Simulation summary

Crystal, Space group, Case, Functional, Remark, Defect formation energy [eV]
orthorhombic FrGaP, Immm, "neutral Va_Fr defect, 30-atom cell, from the pure elements", PET-MAD-S 1.6 (machine-learned potential), -, 1.55
tetragonal Ti8Ru3Pd, P4/mmm, "neutral Va_Pd defect, 48-atom cell, from the pure elements", PET-MAD-S 1.6 (machine-learned potential), -, 2.23
monoclinic HfTa2TiO8, Cm, "neutral Va_Ta defect (site 1 of 2), 36-atom cell, from the pure elements", r2SCAN+D3(BJ), -, 1.21
orthorhombic Fe2Zn2OTe3, P2221, "neutral Va_Fe defect, 32-atom cell, from the pure elements", BEEF-vdW, doubtful: it includes the strain energy of another functional's geometry, -1.20
cubic NbSi, P213, "neutral H_i defect, 32-atom cell, Si-rich", SCAN, doubtful: it includes the strain energy of another functional's geometry, -0.33
NbRh2Zn, I4/mmm, "neutral Rh-on-Nb antisite, 32-atom cell, from the pure elements", HSE06, doubtful: it includes the strain energy of another functional's geometry, 1.62
trigonal ordered Ge1.5Si3.5C, P3m1, "neutral Ge_Si defect (site 1 of 7), 36-atom cell, from the pure elements", PBEsol, -, 0.16
D019 Co3Pt, -, "neutral Va_Co defect, 24-atom cell, Pt-rich", r2SCAN, -, 1.63
hexagonal YPd2Al, P63/mmc, "neutral Al_Y defect, 32-atom cell, from the pure elements", r2SCAN, -, 1.56
tetragonal Ti5Pd3, P4/mmm, "neutral Pd_Ti defect (site 2 of 3), 32-atom cell, Ti-rich", PET-MAD-S 1.6 (machine-learned potential), -, 1.20
rhombohedral Pt3Ag2, R-3m, "neutral Va_Ag defect, 35-atom cell, Pt-rich", BEEF-vdW, doubtful: it includes the strain energy of another functional's geometry, 0.51
orthorhombic NbMo3S4Se4, Pmm2, "neutral Va_Mo defect (site 1 of 3), 24-atom cell, from the pure elements", r2SCAN+D3(BJ), -, 6.16